r2SCAN+rVV10 predicts that α-tin (biaxially strained by -1.2% in the (001) plane) has a density of states within about 0.2 eV of the Fermi level of 0.026 states/eV per atom, an energy relative to the unstrained cell of 2.405 meV/atom and a mean in-plane stress, positive in tension of -0.863 GPa.